DFT results

* ZB gallium(III) arsenide, O_{As}–S_{As} center, charge +1, spin 1/2, about Cs symmetry, nucleus: As with 4 Ga at 2.43 to 2.46 Å, 6.19 Å from the atom with the most spin: r2SCAN on HSE06 geometries (remark: this charge is never the stable one; the isotropic part lacks core polarization; in a test radical the isotropic part was over 25% off the all-electron value) ⁷⁵As isotropic hyperfine coupling constant a_iso 17.4 MHz, ⁷⁵As anisotropic hyperfine constant b (A∥ = a + 2b) 4.82 MHz